(001) ZrY2Sb3 surface (I4/mmm, #139), 9.0 Å film by r2SCAN meta-GGA -> mean distance to the nearest neighbour 2.982 Å, distance between the film's outermost nuclei 6.144 Å, shortest distance between two atoms 2.923 Å
BeCu (Pm-3m), (110) surface, 9.4 Å film by PET-OMAD-S (machine-learned potential) -> surface energy 1.87 J/m2
As2Se3 (C2/m), Ru substituting for As (6-fold site), 1 in 12 by PBEsol+SOC (remark: doubtful) -> net spin moment of the cell 0.431 μB, largest spin moment on one atom 0.187 μB, largest orbital moment on one atom, in size 0.028 μB
Cu3Au-type Pt3Cr, Al_{Cr} defect, 1 in 8 by HSE06 hybrid DFT -> density of states within about 0.4 eV of the Fermi level 0.735 states/eV per atom, spin polarisation near the Fermi level 35.32 %, net spin moment of the cell 20.02 μB, largest spin moment on one atom 3.434 μB
Ba4IrS6 (R-3c) by r2SCAN meta-GGA -> calculated band gap 0.00 eV
RuV2 (I4/mmm, #139) by HSE03 -> density of states within about 0.4 eV of the Fermi level 0.610 states/eV per atom
Mg5Zn (R32), neutral Mg-on-Zn antisite, 48-atom cell by r2SCAN meta-GGA -> mean outward shift of the defect site's first shell of neighbours 0.059 Å, largest shift of a host atom 0.068 Å
ordered Sn0.4Si0.6 (I-4m2, #119), Sn_{Si}^0 defect (site 1 of 3), 30-atom cell, Si-rich by SOGGA11 (remark: doubtful: it includes the strain energy of another functional's geometry) -> formation energy -0.42 eV